First-principles data

Q: What does LAK on r2SCAN geometries give for an O atom (bonded to 2 In and 1 Zn; 2.86 Å from the defect) at an O vacancy (charge +2; the missing O was bonded to 3 In and 1 Ga; nearest metals Ga at 2.1 Å, In at 2.4 Å, In at 2.4 Å, In at 2.6 Å and In at 3.1 Å) in low-density amorphous structure of InGaZnO4 at 5.53 grams per cubic centimetre (remark: such values missed their lab check; a learned potential made the glass)?
A: The ¹⁷O quadrupole coupling constant (C_Q) is 6.26 MHz.

Task: estimate the r²SCAN result for an O atom (bonded to 1 In, 1 Ga and 1 Zn at 1.84 to 2.08 Å) in amorphous In-Ga-Zn oxide (In:Ga:Zn = 1:1:2) (defect-free, quenched sample 4) (remark: such values missed their lab check; a learned potential made the glass).
Answer: ¹⁷O quadrupole coupling constant (C_Q) 4.01 MHz and EFG asymmetry parameter η 0.05